Relaxed structures from a DFT study of Hf on Al's site in a stack of amorphous Al2O3 between Mo(110) electrodes with 6.2 more O per nm²

They can include metastable forms and reference structures, such as a clean host or a free molecule. Learned potentials proposed many of the starting structures, and made any amorphous part.

A periodic cell (Al65HfMo80O113), relaxed in r2SCAN:
259
Lattice="10.3305 0 0 -0.961 10.8722 0 -0.2995 -0.2662 28.168" pbc="T T T"
Mo 1.654 2.421 0.002
Mo 9.418 2.948 0.017
Mo 6.55 3.804 0.016
Mo 8.837 5.801 0.02
Mo 3.466 9.905 0.049
Mo 6.93 1.095 0.105
Mo 4.297 1.652 0.096
Mo 1.101 5.253 0.096
Mo 0.865 10.584 0.087
Mo 3.614 7.223 0.178
Mo -0.411 9.539 2.118
Mo 7.311 10.145 2.123
Mo 2.985 0.686 2.204
Mo 0.336 1.368 2.242
Mo 7.987 1.989 2.208
Mo 5.361 2.692 2.245
Mo 2.724 3.409 2.161
Mo 0.05 4.049 2.241
Mo 7.738 4.756 2.179
Mo 5.113 5.416 2.235
Mo 2.476 6.113 2.208
Mo -0.181 6.853 2.216
Mo 7.497 7.494 2.161
Mo 4.885 8.143 2.186
Mo 4.664 10.798 2.242
Mo 2.196 8.85 2.263
Mo 9.448 0.34 4.408
Mo 1.533 2.373 4.442
Mo 9.214 3.078 4.444
Mo 6.585 3.71 4.449
Mo 3.938 4.415 4.428
Mo 1.283 5.114 4.434
Mo 8.958 5.782 4.445
Mo 6.337 6.458 4.401
Mo 3.694 7.144 4.438
Mo 1.044 7.828 4.394
Mo 8.712 8.518 4.421
Mo 6.092 9.183 4.449
Mo 3.471 9.853 4.447
Mo 0.798 10.529 4.441
Mo 6.854 1.008 4.462
Mo 4.182 1.687 4.45
Mo 2.726 3.368 6.639
Mo 7.745 4.739 6.645
Mo 5.109 5.394 6.617
Mo 2.488 6.08 6.624
Mo 7.526 7.511 6.617
Mo -0.395 9.53 6.588
Mo 3.006 0.645 6.702
Mo 0.325 1.354 6.664
Mo 8.026 1.986 6.71
Mo 5.414 2.662 6.666
Mo 0.066 4.058 6.689
Mo -0.182 6.79 6.667
Mo 4.92 8.105 6.689
Mo 2.282 8.812 6.661
Mo 7.297 10.192 6.748
Mo 4.706 10.796 6.78
Mo 8.866 5.871 8.715
Mo 1.092 7.914 8.713
Mo 4.206 1.61 8.841
Mo 3.998 4.235 8.817
Mo 1.387 5.072 8.82
Mo 6.228 6.195 8.782
Mo 9.659 0.331 8.881
Mo 1.585 2.305 8.882
Mo 9.237 3.227 8.882
Mo 6.675 3.568 8.915
Mo 8.88 8.602 8.876
Mo 0.903 10.485 8.872
Mo 3.68 7.096 9.01
Mo 6.136 8.854 8.953
Mo 3.586 9.69 8.953
Mo 6.868 1.031 9.115
O -0.307 4.866 10.117
O 7.419 7.489 10.08
O 2.636 1.075 10.208
O 2.342 3.82 10.225
O 4.622 5.687 10.22
O 1.958 6.661 10.181
O 7.028 10.427 10.202
O 5.031 0.353 10.261
O -0.041 2.11 10.281
O 4.548 8.489 10.528
O 6.512 4.208 10.961
Hf 0.166 6.698 11.19
Al 3.739 0.429 11.599
O 7.231 1.49 11.607
Al 2.714 3.286 11.829
Al 5.253 5.151 11.824
Al 7.455 7.315 11.853
Al 8.109 0.002 11.972
Al -0.119 2.227 12.046
Al 7.274 3.12 12.098
O 4.001 2.124 12.152
O 8.766 6.233 12.202
O 0.393 8.411 12.236
O 9.837 0.512 12.325
O 5.821 6.785 12.332
Al 4.565 8.17 12.396
O 7.825 8.966 12.371
O 8.974 3.416 12.54
O 1.339 10.628 12.507
O 3.62 4.66 12.62
Al -0.338 10.02 12.64
O 3.69 9.951 12.637
O 0.836 5.538 12.745
O 2.992 7.382 12.752
O 1.376 2.781 12.883
Al 2.027 8.957 12.913
O 6.026 3.855 13.332
Al 9.51 4.927 13.403
Al 2.454 5.822 13.418
Al 4.656 2.678 13.692
O 6.56 10.618 13.718
Al 7.71 9.343 14.125
Al 4.769 10.474 14.131
O 5.046 8.599 14.162
O 5.562 1.375 14.332
O -0.873 9.677 14.355
O 8.117 5.368 14.466
O 1.701 8.706 14.603
Al 1.695 3.239 14.76
O 0.037 4.097 14.814
O 3.338 2.516 14.874
Al 6.727 4.344 14.943
O 2.219 5.112 15.032
O 7.389 7.948 15.095
O 7.95 3.056 15.439
O -0.212 6.976 15.445
Al 0.128 8.752 15.537
Al 8.385 6.604 15.635
O 3.678 10.494 15.613
O 5.847 5.859 15.668
Al 5.59 7.715 15.66
Al 2.812 9.05 15.935
Al 4.654 1.498 15.99
O 5.522 3.392 16.111
Al 0.777 5.599 16.122
O 0.927 2.328 16.219
Al 9.569 3.181 16.256
O 3.873 7.72 16.358
Al 7.082 2.641 16.931
O 1.351 9.309 16.866
O 6.308 9.129 17.026
O 9.195 9.137 17.033
O 6.137 1.142 17.106
O -0.471 4.73 17.158
Al 5.544 4.966 17.247
O 1.689 6.415 17.448
O 8.075 6.669 17.352
O 3.447 1.394 17.477
O 8.742 2.138 17.596
Al 1.711 1.731 17.667
Al 7.754 8.367 17.705
O 7.095 4.245 17.81
Al 3.542 6.707 17.784
O 3.834 4.83 17.921
Al 5.662 10.514 17.913
O 5.402 6.648 18.123
Al 0.185 9.588 18.073
Al 8.651 5.248 18.506
O 1.124 0.355 18.635
O 4.146 9.926 18.586
Al 4.129 0.505 18.857
O 1.651 3 18.932
Al 1.101 6.829 19.083
O 7.542 0.33 19.301
Al 8.463 1.949 19.332
Al 2.943 4.173 19.259
O 2.934 7.591 19.277
O -0.549 6.36 19.503
O 7.553 8.209 19.503
O 0.3 8.543 19.457
Al 6.248 6.866 19.64
O 9.232 3.786 19.709
O 7.431 5.652 19.919
O 2.137 10.359 19.906
O 5.082 1.353 19.99
O 2.021 5.491 20.042
Al 0.419 3.07 20.202
Al 3.354 9.107 20.162
O 9.964 1.436 20.339
O 7.135 2.732 20.293
Al 9.154 7.864 20.39
Al 1.471 -0.091 20.48
O 3.776 3.516 20.662
Al 6.462 0.396 20.797
O 4.9 6.631 20.757
Al 7.712 4.292 20.949
Al 3.133 6.552 20.98
Al 5.425 2.798 21.057
O 4.743 9.641 21.148
O -0.855 9.83 21.291
O 2.59 8.104 21.682
Al 9.48 0.485 21.849
O 1.983 0.845 21.836
O 1.082 3.551 21.803
O 6.085 4.377 21.874
O 6.905 10.566 21.928
O 6.018 1.518 22.218
Al 2.87 3.796 22.226
O 9.066 7.532 22.18
O 8.852 4.708 22.283
O 3.424 5.486 22.422
Al 5.299 5.908 22.426
Al 5.864 9.182 22.447
O 8.898 2.111 22.456
O 6.267 7.477 22.657
Al -0.382 3.464 22.835
Al -0.996 9.151 23.128
Al 3.004 0.887 23.215
Al 7.362 1.92 23.233
O 3.672 2.579 23.219
Al 8.915 6.138 23.282
Al 2.205 8.54 23.344
O -0.142 0.124 23.489
O 2.837 10.173 23.655
O 0.507 8.565 23.867
O 5.338 9.203 24.152
O 7.105 3.295 24.302
O 0.031 5.776 24.269
O 5.147 5.894 24.314
O 7.92 8.979 24.318
O 0.138 3.016 24.411
O 7.602 6.132 24.432
Al 6.595 7.682 24.545
O 7.375 0.828 24.61
O 2.511 7.296 24.592
Al 0.482 1.257 24.744
O 2.209 1.307 24.759
O 2.565 4.312 24.85
Al 4.14 10.267 24.939
Al 6.455 4.793 25.049
Al 3.489 5.855 25.035
Al 3.545 2.665 25.159
Al 0.694 7.253 25.198
Al 7.542 10.498 25.236
O 4.845 1.133 25.276
Al 0.827 4.445 25.349
Al 6.301 2.141 25.489
O 5.125 3.567 25.714
O 9.913 0.423 25.993
O 1.2 5.96 26.436
O 6.592 7.727 26.435
O -0.354 8.076 26.45
O 4.15 9.442 26.483
O 4.072 5.878 26.744
O 0.374 3.466 26.846
O 7.043 4.974 26.796
O 7.321 2.298 26.932
O 6.781 10.393 26.9
O 2.993 2.627 26.95
Mo 8.399 7.91 27.871
Mo 5.898 6.349 27.953
Mo 5.696 8.917 27.965
Mo 9.398 0.243 28.072
Mo 3.843 4.228 28.137
Mo 0.71 7.514 28.154

A periodic cell (Al65HfMo80O113), relaxed in r2SCAN:
259
Lattice="10.3305 0 0 -0.961 10.8722 0 -0.2995 -0.2662 28.168" pbc="T T T"
Mo 1.63 2.448 0.002
Mo 9.396 2.974 0.016
Mo 8.816 5.822 0.016
Mo 3.447 9.94 0.042
Mo 6.917 1.119 0.1
Mo 4.276 1.679 0.096
Mo 1.084 5.277 0.097
Mo 0.845 10.616 0.08
Mo 3.597 7.248 0.17
Mo -0.427 9.576 2.112
Mo 7.293 10.18 2.118
Mo 2.969 0.725 2.197
Mo 0.321 1.405 2.239
Mo 7.967 2.03 2.204
Mo 5.343 2.729 2.233
Mo 2.705 3.45 2.163
Mo 0.027 4.088 2.236
Mo 7.716 4.795 2.168
Mo 5.095 5.451 2.233
Mo 2.452 6.151 2.204
Mo -0.204 6.888 2.209
Mo 7.477 7.529 2.153
Mo 4.862 8.178 2.178
Mo 4.644 10.836 2.234
Mo 2.178 8.883 2.252
Mo 9.429 0.377 4.405
Mo 6.826 1.053 4.443
Mo 4.16 1.728 4.449
Mo 1.51 2.405 4.429
Mo 9.191 3.12 4.434
Mo 3.914 4.443 4.418
Mo 1.26 5.157 4.431
Mo 8.933 5.822 4.438
Mo 6.313 6.495 4.397
Mo 3.674 7.174 4.437
Mo 1.017 7.87 4.389
Mo 8.688 8.553 4.419
Mo 6.069 9.225 4.434
Mo 3.441 9.894 4.433
Mo 0.774 10.562 4.435
Mo 6.547 3.76 4.456
Mo 0.311 1.407 6.648
Mo 2.716 3.426 6.635
Mo 7.732 4.789 6.641
Mo 2.462 6.123 6.618
Mo 7.518 7.577 6.612
Mo 4.873 8.159 6.649
Mo -0.433 9.582 6.607
Mo 2.977 0.683 6.695
Mo 8.005 2.04 6.692
Mo 5.402 2.696 6.666
Mo 0.052 4.097 6.669
Mo 5.106 5.469 6.672
Mo -0.204 6.852 6.651
Mo 2.242 8.845 6.653
Mo 7.256 10.259 6.703
Mo 5.629 -0.03 6.763
Mo 8.883 5.908 8.691
Mo 1.038 7.954 8.697
Mo 3.93 4.237 8.812
Mo 1.358 5.128 8.839
Mo 6.213 6.357 8.756
Mo 0.903 10.532 8.849
Mo 9.653 0.444 8.86
Mo 4.197 1.637 8.851
Mo 1.58 2.365 8.893
Mo 9.226 3.257 8.862
Mo 6.644 3.594 8.918
Mo 8.652 8.693 8.853
Mo 5.975 8.898 8.908
Mo 3.5 9.733 8.944
Mo 3.596 7.129 9.012
Mo 6.856 1.156 9.17
O -0.357 4.854 10.109
O 7.182 10.258 10.145
O 2.619 1.126 10.229
O 2.31 3.871 10.247
O 4.648 5.723 10.159
O 1.866 6.718 10.193
O 5.021 0.376 10.264
O -0.051 2.129 10.273
O 8.427 7.278 10.384
O 4.518 8.527 10.513
O 6.524 4.185 10.971
Hf 0.019 6.683 11.196
O 7.307 1.43 11.484
Al 3.741 0.432 11.607
Al 2.73 3.278 11.822
Al 5.26 5.161 11.767
Al 8.165 -0.084 11.927
Al 7.564 7.255 11.942
Al -0.1 2.203 12.044
Al 7.287 3.06 12.085
O 4.022 2.121 12.158
O 5.871 6.792 12.246
O 0.401 8.416 12.204
O 9.873 0.476 12.294
Al 4.594 8.172 12.377
O 7.798 8.942 12.396
O 8.803 6.187 12.499
O 1.368 10.62 12.527
O 8.978 3.361 12.568
O 3.654 4.663 12.588
O 3.714 9.938 12.632
O 0.842 5.513 12.71
O 3.028 7.37 12.737
Al -0.301 10.012 12.67
O 1.398 2.755 12.881
Al 2.044 8.926 12.894
O 6.072 3.796 13.344
Al 2.451 5.808 13.378
Al 9.536 4.863 13.476
Al 4.68 2.661 13.697
O 6.578 10.623 13.692
O 5.089 8.573 14.146
Al 7.701 9.329 14.144
Al 4.791 10.452 14.121
O 5.576 1.347 14.328
O -0.871 9.654 14.364
O 8.159 5.251 14.614
O 1.71 8.68 14.588
Al 1.726 3.208 14.765
O 0.078 4.044 14.841
O 3.365 2.497 14.879
Al 6.753 4.259 14.972
O 2.237 5.096 15.005
O 7.406 7.903 15.091
O 7.977 2.941 15.454
O -0.188 6.946 15.462
Al 0.141 8.723 15.539
Al 5.603 7.663 15.647
O 3.7 10.463 15.605
O 5.836 5.812 15.662
Al 8.409 6.572 15.66
Al 2.826 9.022 15.92
Al 4.68 1.466 15.993
O 5.546 3.34 16.129
Al 0.804 5.565 16.125
O 0.955 2.284 16.224
Al 9.591 3.132 16.273
O 3.89 7.697 16.351
O 1.371 9.279 16.861
Al 7.112 2.588 16.956
O 6.336 9.108 17.029
O 9.218 9.111 17.037
O 6.153 1.099 17.121
O -0.441 4.69 17.172
Al 5.563 4.935 17.247
O 1.714 6.382 17.45
O 8.095 6.647 17.372
O 3.468 1.361 17.477
O 8.772 2.102 17.629
Al 1.733 1.7 17.673
Al 7.777 8.347 17.713
O 7.122 4.216 17.8
Al 3.563 6.684 17.782
O 3.855 4.802 17.924
Al 5.685 10.479 17.931
O 5.42 6.623 18.12
Al 0.211 9.56 18.078
Al 8.672 5.217 18.507
O 1.136 0.329 18.636
O 4.166 9.897 18.603
Al 4.149 0.479 18.86
O 1.674 2.971 18.939
Al 1.117 6.799 19.082
O 7.558 0.307 19.32
Al 2.962 4.15 19.261
O 2.951 7.568 19.279
Al 8.486 1.924 19.356
O -0.529 6.32 19.513
O 7.571 8.187 19.511
O 0.313 8.504 19.454
Al 6.265 6.844 19.637
O 9.247 3.759 19.727
O 7.445 5.626 19.915
O 2.142 10.34 19.904
O 5.093 1.337 19.994
O 2.041 5.467 20.043
Al 0.443 3.055 20.209
Al 3.362 9.089 20.169
O 7.147 2.713 20.3
O -0.333 1.414 20.354
Al 9.173 7.828 20.387
Al 1.479 -0.079 20.485
O 3.79 3.501 20.669
Al 6.469 0.383 20.806
O 4.919 6.618 20.758
Al 7.726 4.275 20.954
Al 3.15 6.538 20.976
Al 5.436 2.785 21.059
O 4.748 9.632 21.162
O -0.831 9.826 21.3
O 2.602 8.089 21.681
O 2.012 0.851 21.837
O 1.095 3.545 21.809
Al 9.491 0.474 21.858
O 6.097 4.365 21.875
O 6.917 10.556 21.936
O 6.023 1.508 22.225
Al 2.882 3.79 22.23
O 9.074 7.522 22.181
O 8.859 4.7 22.29
O 3.436 5.479 22.422
Al 5.311 5.898 22.428
O 8.906 2.107 22.454
Al 5.874 9.175 22.455
O 6.27 7.47 22.668
Al -0.371 3.457 22.837
Al -0.985 9.145 23.122
Al 3.021 0.887 23.224
Al 7.369 1.924 23.232
O 3.684 2.584 23.235
Al 8.918 6.132 23.286
Al 2.212 8.535 23.339
O -0.131 0.121 23.495
O 2.844 10.167 23.655
O 0.514 8.564 23.865
O 5.351 9.207 24.16
O 7.102 3.299 24.299
O 0.035 5.777 24.272
O 5.15 5.881 24.317
O 7.929 8.978 24.315
O 0.147 3.012 24.415
O 7.608 6.132 24.44
Al 6.606 7.684 24.55
O 7.39 0.837 24.609
O 2.515 7.296 24.591
Al 0.491 1.254 24.75
O 2.218 1.304 24.765
O 2.567 4.317 24.856
Al 4.142 10.264 24.939
Al 3.492 5.858 25.033
Al 6.457 4.795 25.053
Al 3.548 2.671 25.166
Al 0.694 7.26 25.198
Al 7.547 10.498 25.233
O 4.852 1.132 25.271
Al 0.828 4.452 25.35
Al 6.308 2.138 25.484
O 5.136 3.564 25.739
O 9.92 0.418 25.997
O 1.196 5.973 26.44
O 6.588 7.744 26.436
O -0.375 8.079 26.44
O 4.138 9.44 26.483
O 4.064 5.893 26.745
O 0.35 3.492 26.847
O 7.032 4.997 26.8
O 7.319 2.318 26.928
O 2.977 2.649 26.95
O 6.772 10.409 26.894
Mo 8.382 7.937 27.87
Mo 5.88 6.372 27.954
Mo 5.679 8.937 27.962
Mo 9.38 0.265 28.068
Mo 0.691 7.54 28.148
Mo 6.214 3.548 28.158
Mo 3.802 4.257 28.152

A periodic cell (Al65HfMo80O113), relaxed in r2SCAN:
259
Lattice="10.3305 0 0 -0.961 10.8722 0 -0.2995 -0.2662 28.168" pbc="T T T"
Mo 1.67 2.423 0.005
Mo 9.435 2.947 0.021
Mo 6.57 3.806 0.028
Mo 8.852 5.804 0.026
Mo 6.946 1.095 0.113
Mo 4.312 1.651 0.099
Mo 1.119 5.257 0.1
Mo 3.482 9.896 0.053
Mo 0.885 10.583 0.095
Mo 3.629 7.225 0.186
Mo -0.395 9.539 2.122
Mo 7.329 10.144 2.127
Mo 3.004 0.684 2.206
Mo 0.354 1.366 2.246
Mo 8.005 1.989 2.216
Mo 2.745 3.407 2.158
Mo 0.071 4.046 2.244
Mo 7.758 4.755 2.185
Mo 5.132 5.417 2.241
Mo 2.498 6.111 2.211
Mo -0.161 6.853 2.22
Mo 7.514 7.494 2.169
Mo 4.907 8.141 2.191
Mo 4.681 10.797 2.248
Mo 5.379 2.692 2.25
Mo 2.214 8.848 2.274
Mo 9.467 0.337 4.414
Mo 1.551 2.363 4.447
Mo 9.235 3.073 4.447
Mo 3.958 4.412 4.436
Mo 1.31 5.104 4.432
Mo 8.976 5.78 4.441
Mo 6.353 6.458 4.41
Mo 1.063 7.825 4.394
Mo 8.727 8.515 4.428
Mo 6.874 1.005 4.469
Mo 4.197 1.685 4.456
Mo 6.6 3.712 4.456
Mo 3.715 7.141 4.451
Mo 6.109 9.181 4.459
Mo 3.49 9.85 4.453
Mo 0.813 10.524 4.451
Mo 2.751 3.366 6.649
Mo 7.765 4.73 6.633
Mo 5.141 5.401 6.647
Mo 2.52 6.072 6.627
Mo -0.143 6.776 6.639
Mo 7.544 7.511 6.64
Mo -0.373 9.52 6.591
Mo 3.019 0.642 6.707
Mo 0.34 1.343 6.678
Mo 8.045 1.981 6.713
Mo 5.431 2.668 6.67
Mo 0.098 4.035 6.677
Mo 4.942 8.106 6.708
Mo 2.303 8.81 6.663
Mo 5.672 -0.06 6.778
Mo 7.319 10.189 6.766
Mo 8.958 5.806 8.672
Mo 1.111 7.891 8.694
Mo 4.196 1.626 8.846
Mo 4.051 4.253 8.819
Mo 1.423 5.067 8.817
Mo 6.327 6.239 8.846
Mo 9.605 0.239 8.897
Mo 1.583 2.294 8.874
Mo 9.256 3.173 8.872
Mo 6.703 3.589 8.905
Mo 8.854 8.445 8.88
Mo 3.581 9.706 8.947
Mo 0.859 10.457 8.873
Mo 3.707 7.113 9.018
Mo 6.11 8.922 8.992
Mo 6.843 1.035 9.109
O -0.273 4.838 10.107
O 2.62 1.058 10.189
O 2.367 3.816 10.217
O 4.647 5.718 10.227
O 1.971 6.655 10.174
O 7.286 7.683 10.171
O 5.01 0.371 10.267
O -0.018 2.103 10.29
O 6.985 10.488 10.252
O 4.523 8.516 10.534
O 6.545 4.284 10.955
Hf 0.162 6.7 11.169
Al 3.698 0.438 11.601
O 7.187 1.554 11.651
Al 2.715 3.324 11.837
Al 5.27 5.199 11.839
Al 7.472 7.377 11.904
Al 8.09 0.095 12.006
Al -0.103 2.253 12.053
Al 7.288 3.187 12.096
O 3.979 2.135 12.152
O 8.756 6.245 12.187
O 0.378 8.387 12.245
O 9.816 0.558 12.358
O 5.825 6.837 12.365
Al 4.542 8.199 12.408
O 7.961 9.014 12.416
O 8.989 3.447 12.54
O 1.28 10.613 12.467
O 3.625 4.695 12.617
Al -0.423 9.979 12.615
O 3.657 9.98 12.646
O 0.832 5.547 12.742
O 2.975 7.404 12.747
O 1.384 2.812 12.893
Al 1.99 8.972 12.913
O 6.021 3.89 13.327
Al 9.515 4.954 13.407
Al 2.445 5.846 13.417
Al 4.66 2.69 13.68
O 6.537 10.612 13.712
Al 4.742 10.493 14.135
O 5.008 8.623 14.176
Al 7.733 9.393 14.161
O 5.565 1.397 14.338
O -0.857 9.725 14.392
O 8.116 5.393 14.466
O 1.701 8.721 14.609
Al 1.701 3.264 14.766
O 0.039 4.125 14.825
O 3.346 2.544 14.874
Al 6.726 4.368 14.946
O 2.22 5.139 15.034
O 7.379 7.972 15.081
O 7.951 3.081 15.443
O -0.217 7 15.451
Al 0.134 8.775 15.547
Al 8.377 6.631 15.635
O 3.664 10.524 15.621
O 5.85 5.883 15.675
Al 5.584 7.739 15.661
Al 2.814 9.069 15.937
Al 4.654 1.528 15.994
O 5.525 3.415 16.117
Al 0.774 5.621 16.125
O 0.932 2.353 16.225
Al 9.571 3.204 16.261
O 3.873 7.742 16.372
Al 7.085 2.663 16.935
O 1.354 9.323 16.876
O 6.313 9.15 17.026
O 9.193 9.155 17.049
O 6.139 1.164 17.109
O -0.472 4.751 17.167
Al 5.548 4.988 17.255
O 8.07 6.691 17.354
O 3.45 1.419 17.485
O 1.688 6.432 17.453
O 8.744 2.157 17.599
Al 1.712 1.749 17.673
Al 7.753 8.386 17.719
O 7.098 4.266 17.817
Al 3.542 6.723 17.791
O 3.835 4.848 17.927
Al 5.663 10.534 17.914
O 5.403 6.666 18.133
Al 0.187 9.605 18.081
Al 8.652 5.269 18.51
O 1.13 0.372 18.643
O 4.15 9.942 18.588
Al 4.131 0.521 18.86
O 1.651 3.017 18.938
Al 1.102 6.846 19.089
O 7.545 0.344 19.304
Al 8.464 1.964 19.335
Al 2.945 4.189 19.264
O 2.936 7.604 19.285
O -0.55 6.381 19.506
O 7.552 8.226 19.515
O 0.305 8.563 19.468
O 9.234 3.804 19.716
Al 6.249 6.881 19.65
O 7.433 5.668 19.927
O 2.144 10.373 19.911
O 5.086 1.365 19.996
O 2.022 5.506 20.049
Al 0.42 3.083 20.207
Al 3.359 9.121 20.164
O 9.961 1.451 20.344
O 7.137 2.747 20.296
Al 9.157 7.884 20.399
Al 1.478 -0.086 20.486
O 3.779 3.528 20.665
Al 6.465 0.407 20.801
O 4.902 6.644 20.767
Al 7.716 4.306 20.953
Al 3.134 6.565 20.988
Al 5.429 2.81 21.06
O 4.749 9.65 21.151
O -0.854 9.84 21.297
O 2.593 8.118 21.689
O 1.986 0.852 21.842
O 1.085 3.561 21.808
Al 9.481 0.497 21.853
O 6.088 4.387 21.878
O 6.908 10.575 21.933
O 6.022 1.528 22.222
Al 2.873 3.806 22.229
O 9.072 7.544 22.189
O 8.854 4.718 22.289
O 3.424 5.496 22.428
Al 5.302 5.916 22.432
O 8.899 2.121 22.465
Al 5.869 9.191 22.451
O 6.272 7.485 22.665
Al -0.38 3.473 22.84
Al -0.989 9.162 23.135
Al 3.01 0.896 23.218
Al 7.362 1.928 23.241
O 3.676 2.59 23.223
Al 8.92 6.148 23.288
Al 2.212 8.552 23.35
O -0.139 0.135 23.493
O 2.845 10.184 23.661
O 0.514 8.578 23.875
O 5.346 9.212 24.156
O 7.101 3.303 24.31
O 0.037 5.786 24.275
O 5.15 5.894 24.318
O 7.929 8.989 24.326
O 0.141 3.026 24.416
O 7.608 6.141 24.439
O 7.377 0.835 24.618
O 2.518 7.306 24.598
Al 6.606 7.694 24.55
Al 0.488 1.267 24.747
O 2.215 1.316 24.762
O 2.571 4.319 24.857
Al 4.15 10.28 24.942
Al 3.495 5.863 25.039
Al 6.461 4.803 25.057
Al 3.55 2.672 25.162
Al 0.703 7.262 25.202
Al 7.549 10.509 25.242
O 4.85 1.145 25.282
Al 0.833 4.453 25.354
Al 6.307 2.15 25.502
O 5.128 3.576 25.734
O 9.921 0.434 25.997
O 1.21 5.966 26.441
O 6.604 7.731 26.441
O -0.342 8.082 26.457
O 4.165 9.458 26.488
O 4.083 5.887 26.747
O 7.059 4.977 26.802
O 7.334 2.3 26.939
O 0.388 3.471 26.851
O 6.797 10.396 26.908
O 3.004 2.627 26.954
Mo 8.414 7.912 27.876
Mo 5.913 6.351 27.958
Mo 5.71 8.919 27.971
Mo 9.416 0.247 28.076
Mo 3.871 4.226 28.125
Mo 0.727 7.516 28.158
